Computed values

According to GGA-PBEsol, a neutral vacant Cs site in Cs2KMoF6 (Fm-3m) (30-atom cell, from the pure elements) has an energy of formation of 2.06 eV.
At the vdW-DF-C09 level, a neutral O interstitial in RuRh4 (C2/m) (30-atom cell, Rh-rich) (remark: doubtful: it includes the strain energy of another functional's geometry) shows an energy of formation of 0.86 eV.
At the BEEF-vdW level, a neutral Sb-on-Sn antisite defect (next to 11 Ag and 1 Cu) in Ag11CuSn3Sb (Pmm2) (32-atom cell, from the pure elements) (remark: doubtful: it includes the strain energy of another functional's geometry) shows an energy of formation of 0.19 eV.
At the r²SCAN level, a neutral B interstitial in V5B2Ge (I4/mcm) (32-atom cell, from the pure elements) shows an energy of formation of 1.39 eV.
According to MACE-MPA-0 (machine-learned potential), a neutral vacant Ni site (next to 4 Ge and 8 Ni) in TiNi6Ge (P4/mmm) (32-atom cell, from the pure elements) has an energy of formation of 0.96 eV.
At the MACE-MPA-0 (machine-learned potential) level, a neutral vacant vanadium site (site 1 of 4) in HfV8Mo3 (P3m1) (36-atom cell, from the pure elements) shows an energy of formation of 2.07 eV.
At the r2SCAN+D3(BJ) level, a neutral vacant Ti site in TiGeO4 (I41md) (48-atom cell, from the pure elements) shows an energy of formation of 16.57 eV.
At the AM05 level, a neutral S interstitial in Sn3Ge3STe5 (P1) (24-atom cell, from the pure elements) (remark: doubtful: it includes the strain energy of another functional's geometry) shows an energy of formation of 0.88 eV.